| crystal | theory | remark | result |
|---|---|---|---|
| one adsorbed B atom on an Mo(100) substrate | transition-state theory on PBEsol | the same calculation in r2SCAN+rVV10 missed its lab check on barriers; the prefactor is assumed, and may be tenfold off | k_hop per path along the easiest direction (T = 25 °C) 5.7e-18 s⁻¹; k_hop per path along the easiest direction (T = 100 °C) 7.8e-12 s⁻¹; k_hop per path along the easiest direction (T = 250 °C) 8.3e-05 s⁻¹; k_hop per path along the easiest direction (T = 400 °C) 0.70 s⁻¹ |
| isolated Ir atom on a single MoS2 layer | transition-state theory on HSE06//r²SCAN+rVV10 | the same calculation in r2SCAN+rVV10 missed its lab check on barriers; the prefactor is assumed, and may be tenfold off | k_hop per path along the easiest direction (T = 25 °C) 1.6e-05 s⁻¹; k_hop per path along the easiest direction (T = 100 °C) 0.068 s⁻¹; k_hop per path along the easiest direction (T = 250 °C) 1000 s⁻¹; k_hop per path along the easiest direction (T = 400 °C) 230000 s⁻¹ |
| isolated Sb atom on a single MoSe2 layer | transition-state theory on PBEsol with r²SCAN+rVV10's prefactor | the same calculation in r2SCAN+rVV10 missed its lab check on barriers; a closer site of lower spin may have been missed; only a scale, as the barrier is under 3 kT | k_hop per path along the easiest direction (T = 25 °C) 4.4e+10 s⁻¹; k_hop per path along the easiest direction (T = 100 °C) 7.4e+10 s⁻¹; k_hop per path along the easiest direction (T = 250 °C) 1.3e+11 s⁻¹; k_hop per path along the easiest direction (T = 400 °C) 1.8e+11 s⁻¹ |
| a single Al adatom on monolayer WS2 | transition-state theory on r²SCAN+rVV10 | this method missed its lab check on barriers; only a scale, as the barrier is under 3 kT | k_hop per path along the easiest direction (T = 400 °C) 2.2e+11 s⁻¹ |
| isolated Zn atom on pristine W2N(001) (tetragonal, prototype β-Mo2N) | transition-state theory on r²SCAN+rVV10 with rev-vdW-DF2's prefactor | this method missed its lab check on barriers; the slab's magnetism may be an artefact; the surface is metastable, as it has a lower form | k_hop per path along the easiest direction (T = 25 °C) 0.22 s⁻¹; k_hop per path along the easiest direction (T = 100 °C) 140 s⁻¹; k_hop per path along the easiest direction (T = 250 °C) 230000 s⁻¹; k_hop per path along the easiest direction (T = 400 °C) 1.4e+07 s⁻¹ |
| one adsorbed Mn atom on an Nb(100) substrate | transition-state theory on RPBE with r²SCAN+rVV10's prefactor | the same calculation in r2SCAN+rVV10 missed its lab check on barriers; functionals disagree on its spin | k_hop per path along the easiest direction (T = 25 °C) 0.00059 s⁻¹; k_hop per path along the easiest direction (T = 100 °C) 0.87 s⁻¹; k_hop per path along the easiest direction (T = 250 °C) 3600 s⁻¹; k_hop per path along the easiest direction (T = 400 °C) 360000 s⁻¹ |
| Au adatom on single-layer 1T-HfS2 | transition-state theory on rev-vdW-DF2 with r²SCAN+rVV10's prefactor | the same calculation in r2SCAN+rVV10 missed its lab check on barriers | k_hop per path along the easiest direction (T = 25 °C) 2.3e+10 s⁻¹; k_hop per path along the easiest direction (T = 100 °C) 6.2e+10 s⁻¹ |
| individual Au atom on an uncovered RuAl(110) substrate | transition-state theory on rev-vdW-DF2 | the same calculation in r2SCAN+rVV10 missed its lab check on barriers | k_hop per path along the easiest direction (T = 25 °C) 1.5e+08 s⁻¹; k_hop per path along the easiest direction (T = 100 °C) 9e+08 s⁻¹; k_hop per path along the easiest direction (T = 250 °C) 6.9e+09 s⁻¹; k_hop per path along the easiest direction (T = 400 °C) 2.1e+10 s⁻¹ |